Simulation summary

unsaturated bond on Si coordinated by two Si atoms and one Ge atom close to where nitrided SiO2 meets the (110) surface of Si0.75Ge0.25 strained to fit Si, in the Si0.75Ge0.25, 1.0 Å away from interface 2; TASK (remark: one site in one model; the same calculation in HSE06 failed its lab check on Si and SiC); transition level above valence band of Si0.75Ge0.25 (0/-1): 0.42 eV
a-Ta2O5 with a surface OH coverage of 4.7 per nm², reaction [C5H13O2Si]* + Ru(tmm)(CO)3 → [C5H13O2Si]Ru(tmm)(CO)2* + CO (Ru(tmm)(CO)3 = tricarbonyl(trimethylenemethane)ruthenium) at a full inhibitor layer of trimethoxy(propyl)silane (bound by Si(nPr)(OMe)3 + H* → SiC5H13O2* + CH4O; 1.6 per nm²), less one molecule per cell,, 1.27 nm² supercell, gas pressure 10 Pa; transition-state theory on optB88-vdW//r²SCAN+rVV10 (remark: not checked against measurements; an unconfirmed saddle; one patch of a glass that a learned potential made; the slab has a lower form; with estimated vibrations); log10 of the net rate per site in s⁻¹, ignoring competing reactions (150 °C): -14.7; log10 of the net rate per site in s⁻¹, ignoring competing reactions (250 °C): -12.0; log10 of the net rate per site in s⁻¹, ignoring competing reactions (350 °C): -10.2
free-standing wurtzite (P6_3mc) ZnO(11-20) slab with 10 cation layers, with 1 adsorbed HCl per face in a 29 Å² surface unit cell; r²SCAN+rVV10 (remark: not checked against measurements); polar displacement in the film's middle as a share of the bulk's (along the bulk's direction): 100 %; polar displacement of the cations relative to the anions in the film's middle (in-plane magnitude): 0.626 Å; polar displacement of the cations relative to the anions in the film's middle (out-of-plane magnitude): 0.000 Å
a-SiO2 with a surface OH coverage of 4.1 per nm², reaction O-H* + Hf(NMe2)4 → O-Hf(NMe2)3* + HNMe2 (Hf(NMe2)4 = tetrakis(dimethylamido)hafnium) at a full inhibitor layer of butylphosphonic acid (bound by BuPO3H2 + OH* → PC4H10O3* + H2O; 3.4 per nm²), less one molecule per cell,, 1.45 nm² surface unit cell; HSE06-D3(BJ)//r²SCAN+rVV10 (remark: not checked against measurements; one patch of a glass that a learned potential made; the slab has a lower form); reaction energy (from the separated reactants to the adsorbed products): -1.04 eV
Ga2O3(s) (C2/m), etch reaction 1/2 Ga2O3(s) + 3 H(Me2amd)(g) → Ga(Me2amd)3(g) + 1.5 H2O(g) (Me2amd = N,N'-dimethylacetamidinate); ωB97M-V//r²SCAN+rVV10 (remark: only r2SCAN+rVV10 has a lab check's verdict); overall reaction energy per atom removed: 1.35 eV
the gas-phase dissociative ionization e⁻ + IrCp(SMe2) → IrCp⁺ + Me2S + 2 e⁻; B2GP-PLYP-D3(BJ)//ωB97X-D3(BJ) (remark: not checked against measurements; a ground state's spin is unsure); thermochemical threshold energy at 0 K: 8.81 eV
a free-standing (110) film of 8 cation layers cut from polar orthorhombic (Pca21) ZrO2, polar axis c, with 3 H2O taken up on each face per 37 Å² cell; r²SCAN+rVV10 (remark: not checked against measurements; sensitive to the arrangement of H; the k-mesh can miss a band edge); ionisation energy (mean of both faces): 5.91 eV; electron affinity (mean of both faces): 1.38 eV; theoretical band gap (counting any surface states): 4.5 eV
neutral hydrolysis of the Si–N bond in SiH2(NH2)-NHSiH3 (a cluster model of H-rich nitride or polysilazane) in aqueous solution, in neat water with 3 additional explicit waters, associative route; LC-ωPBE-D3(BJ)/SMD//B3LYP-D4 (remark: this method missed its lab check; no saddle was found, so a constrained structure stands in for it); Gibbs energy of the fourth transition state relative to the separated reactants (Si-N breaks, 25 °C): 8.7 kJ/mol
a single Ru adatom on Ni(100); transition-state theory on r²SCAN+rVV10 with RPBE's prefactor (remark: this method missed its lab check on barriers; the prefactor is assumed, and may be tenfold off); rate per path of exchange with a surface atom (25 °C): 1.1e-07 s⁻¹; rate per path of exchange with a surface atom (100 °C): 0.00086 s⁻¹; rate per path of exchange with a surface atom (250 °C): 24 s⁻¹; rate per path of exchange with a surface atom (400 °C): 7200 s⁻¹
1T-HfS2, H_S; r²SCAN+rVV10; distance from the H atom to its nearest neighbour, Hf (charge +1): 2.26 Å; displacement of the H atom from the lattice site (charge +1): 0.77 Å
TiO2 in the rutile structure with Al on 2 of the Ti sites and 1 O site left vacant in 16 formula units, lowest-energy configuration found, (101) film coherently strained to MoO2, space group P1, ideal rutile axes; PBEsol on r²SCAN+rVV10 geometries (remark: not checked against measurements; the rutile cell can't hold a distortion that may lower it; for one orientation of the dopants); mean Born effective charge of Al along a: 3.81 e; mean Born effective charge of Al along b: 3.95 e; mean Born effective charge of Al along c: 3.57 e; mean Born effective charge of Ti along a: 4.79 e; mean Born effective charge of Ti along b: 5.07 e; mean Born effective charge of Ti along c: 6.86 e
unsupported 6-cation-layer HfO2 (100) slab cleaved from the antipolar Pbca phase, 1 adsorbed HF per face per 26 Å² surface unit cell, indices based on a 10.0 × 5.2 × 5.0 Å unit cell; one-shot HSE06 on r²SCAN+rVV10 orbitals and geometries (remark: not checked against measurements; sensitive to the arrangement of H; the k-mesh can miss a band edge); ionisation energy (mean of both faces): 8.94 eV; electron affinity (mean of both faces): 2.88 eV; theoretical band gap (counting any surface states): 6.1 eV
Cl2 on the bare (010) surface of orthorhombic NiSi (Pnma, b the shortest lattice parameter), coverage 0.89 per nm², reacted: split into 2 × Cl (on Si), 1 Cl-Cl bond opened; RPBE (remark: not checked against measurements; the thin slab distorts; the surface is metastable, as it has a lower form); reactive adsorption energy from the gas (negative if exothermic): -4.24 eV
single Nb adatom on free-standing pristine graphene, at the site where it adsorbs; r²SCAN+rVV10 (remark: this method missed its lab check); distance from the sheet's mid-plane: 2.07 Å
fourth intermediate in the aqueous cleavage of the Si-N bond of Si(NH2)2F-NHSiH3 (a cluster model of silicon nitride) by water, 3 further explicit waters, in pure water, associative path; at this point: adduct; ωB97M-V/SMD//B3LYP-D4; Si-N Wiberg bond order (bond to the leaving group): 0.41; intrinsic atomic orbital charge on the central Si: 1.80 e; intrinsic atomic orbital charge on the leaving N: -0.94 e; Si-O Wiberg bond order (new bond): 0.89
solid C3H6F5NOSi (SMILES C[N+]1(C)O[Si-]1(F)(F)C(F)(F)F), molecular crystal, space group Pnma, 4 formula units per primitive cell; r²SCAN-D4//rev-vdW-DF2 (remark: the same calculation in rev-vdW-DF2 missed its lab check on differences between like compounds; melting and decomposition are ignored; the molecule's bonding changes as it leaves the crystal); log10 of the vapor pressure in Pa (-50 °C): -1.0; log10 of the vapor pressure in Pa (0 °C): 1.9; log10 of the vapor pressure in Pa (25 °C): 3.0; log10 of the vapor pressure in Pa (50 °C): 3.9; sublimation temperature at a vapor pressure of 1 Torr: 278 K
4H-SiC (P63mc), Ir on C's site, on the 2a site with 4 Si neighbours at a mean 1.89 Å; DD-RSH-CAM (remark: spin-orbit coupling matters here, and is left out; less sure for a partly filled d or f shell); transition level above valence band (+1/-1): 2.69 eV; transition level below conduction band (+1/-1): 0.65 eV
gaseous MnOBr⁻, anion of: bromooxomanganese; ωB97M-V//ωB97X-D3(BJ); ground-state spin multiplicity: 6
aqueous-phase reaction [Cd(H2O)7]²⁺ + C6H5N3 → [Cd(C6H5N3)(H2O)5]²⁺ + 2 H2O, ligand, in any protonation state: benzotriazole; PBE0-D3(BJ)/SMD//B3LYP-D4 with 12 explicit outer waters (remark: the same calculation in ωB97M-V/SMD missed its lab check; the method's mean absolute error on like measurements is 2.2 log units); log10 of the binding constant at 25 °C: 4.0
clean Si(001)-2×1, calculated in a cell of four dimers, reaction SiHCl3(g) → SiHCl2* + Cl* (dissociative adsorption; the two halves go to the two atoms of one dimer) at whichever two nearby dimer atoms give the lowest path (bare Si and bare Si), 1.18 nm² cell; rev-vdW-DF2//r²SCAN+rVV10 (remark: not checked against measurements); adsorption energy before reaction (negative if bound): -0.39 eV; reaction energy (from the separated reactants to the product): -2.30 eV
clean TiN(100), reaction BuCCH → C6H9* + H* (by C-H scission, on the surface's metal atoms; BuCCH = 1-hexyne), 1.16 nm² supercell, gas pressure 10 Pa; transition-state theory on r²SCAN+rVV10 (remark: this method missed its lab check on sticking probabilities; assumes that the H is carried off); log10 of the net rate per site in s⁻¹, ignoring competing reactions (150 °C): 0.1; log10 of the net rate per site in s⁻¹, ignoring competing reactions (250 °C): 0.0; log10 of the net rate per site in s⁻¹, ignoring competing reactions (350 °C): -0.1; log10 of the net rate per site in s⁻¹, ignoring competing reactions (450 °C): -0.2
zinc-blende GaAs (F-43m), H migration by the interstitial mechanism, path: the lowest for long-range travel, charge -1; r2SCAN (remark: this method missed its lab check); migration volume (positive if pressure raises the barrier): 0.2 Å³; slope of the migration barrier with tensile biaxial strain in the (001) plane (minimum over orientations): -118 meV/%; slope of the migration barrier with tensile biaxial strain in the (001) plane (maximum over orientations): 57 meV/%; slope of the migration barrier with tensile strain under uniaxial stress along [110] (minimum over orientations): -137 meV/%; slope of the migration barrier with tensile strain under uniaxial stress along [110] (maximum over orientations): 28 meV/%
2H-WSe2, As_W; r²SCAN+rVV10 with HSE06 band edges (remark: this method missed its lab check); transition level above valence band (0/-1): 0.57 eV; transition level below conduction band (0/-1): 0.93 eV
a-SiC:H with 42 at.% H (modeled as Si40C44H60), reaction Si-CH3 + HCl → Si-Cl + CH4 of one molecule with one Si-CH3 bond, at one 1.89 Å bond picked as typical, with the attacked Si bonded to 3 C and 1 Si, and the leaving C to 3 H and 1 Si at angles of 107°, 107° and 119° to the bond; PBE0-D3(BJ) on r²SCAN+rVV10 geometries (remark: barely checked against measurements; the glass is a bond-switching model; probably about 0.2 eV too low, to judge by coupled cluster on molecules; the highest of 2 saddles); transition-state energy (relative to the free gas and the empty glass): 1.45 eV; activation barrier (from the molecule's lowest state beside the bond): 1.98 eV